First-principles data

HISS run on rhombohedral calcium mercury bromide (CaHgBr2) [No. 166], (11-20) slab, 10.4 Å thick layer (remark: doubtful: it includes the strain energy of another functional's geometry) finished: γ_surf = 0.18 J/m2
PBEsol run on Mg3IrAu2 [P4/mmm], (110) surface, 11.0 Å film finished: γ_surf = 1.33 J/m2
r²SCAN+D3(BJ)-ATM run on hexagonal sodium tantalum vanadium selenide (Na2TaVSe4) [No. 187], (11-20) slab, 6.9 Å thick layer (remark: doubtful: it includes the strain energy of another functional's geometry) finished: γ_surf = 0.94 J/m2
HSE06 run on La3ZnIn2 [P4/mmm], (110) surface, 8.0 Å film (remark: doubtful: it includes the strain energy of another functional's geometry) finished: γ_surf = 0.87 J/m2
PBEsol run on NiYb [Pnma], (010) surface, 11.7 Å film (remark: doubtful) finished: γ_surf = 1.37 J/m2
r²SCAN run on orthorhombic potassium palladium hydride (KPdH) [No. 63], (100) slab, 8.2 Å thick layer finished: γ_surf = 0.37 J/m2
PET-MAD-S 1.6 (machine-learned potential) run on TlHgCl3 [Pnma], (010) surface, 4.3 Å film finished: γ_surf = 0.14 J/m2
r²SCAN+rVV10 run on HfTi4C5 [I4/mmm], (110) surface, 8.7 Å film finished: γ_surf = 2.02 J/m2
PBEsol run on trigonal niobium titanium carbide (NbTi2C3) [No. 164], (10-10) slab, 5.3 Å thick layer finished: γ_surf = 3.98 J/m2
r²SCAN run on monoclinic Sc-Fe-Cu compound Sc8FeCu2 [No. 12], (110) slab, 13.4 Å thick layer finished: γ_surf = 1.52 J/m2
SevenNet-0 (machine-learned potential) run on orthorhombic Ba-Zn-In compound Ba5ZnIn2 [No. 55], (010) slab, 7.1 Å thick layer finished: γ_surf = 0.07 J/m2
r²SCAN run on BeSnSb2 [I-42d], (110) surface, 10.7 Å film finished: γ_surf = 0.70 J/m2
PBEsol run on orthorhombic Co-Cu compound Co3Cu4 [No. 44], (110) slab, 10.1 Å thick layer finished: γ_surf = 1.99 J/m2
rev-vdW-DF2 run on triclinic Ta-W-Mo compound Ta3W2Mo2 [No. 2], (010) slab, 11.9 Å thick layer (remark: doubtful: it includes the strain energy of another functional's geometry) finished: γ_surf = 3.49 J/m2
r²SCAN run on Co2SnGe [P21/c], (001) surface, 5.4 Å film (remark: doubtful) finished: γ_surf = 1.20 J/m2
MACE-MPA-0 (machine-learned potential) run on monoclinic cobalt titanium sulfide (CoTi2S4) [No. 12], (100) slab, 16.4 Å thick layer finished: γ_surf = 1.99 J/m2
LDA run on rhombohedral Y-Sc-Pd-Sn compound YScPd4Sn2 [No. 166], (11-20) slab, 4.6 Å thick layer (remark: doubtful: it includes the strain energy of another functional's geometry) finished: γ_surf = 1.38 J/m2
r²SCAN run on orthorhombic Ta-Ru-Pt compound Ta5Ru6Pt [No. 71], (001) slab, 19.0 Å thick layer finished: γ_surf = 2.87 J/m2
r²SCAN run on rhombohedral palladium nickel germanide (Pd2NiGe4) [No. 166], (11-20) slab, 9.6 Å thick layer finished: γ_surf = 1.00 J/m2
HSE06 run on MgSc2Sn2 [P4/mbm], (100) surface, 11.1 Å film (remark: doubtful: it includes the strain energy of another functional's geometry) finished: γ_surf = 1.15 J/m2
PET-OMAD-S (machine-learned potential) run on monoclinic barium azide [No. 11], (010) slab, 10.8 Å thick layer finished: γ_surf = 0.30 J/m2
HSE06 run on InGaTe3 [C2], (100) surface, 6.4 Å film finished: γ_surf = 0.18 J/m2
r²SCAN run on rhombohedral Co-Ag-Cu compound Co2Ag2Cu [No. 160], (11-20) slab, 4.0 Å thick layer finished: γ_surf = 1.40 J/m2
MACE-MPA-0 (machine-learned potential) run on monoclinic Ni-Au-Zn compound Ni6AuZn5 [No. 10], (001) slab, 12.5 Å thick layer (remark: doubtful: the cells may differ in a second way, such as a distortion that only some of them made, so their differences needn't come from the stated change) finished: γ_surf = 1.44 J/m2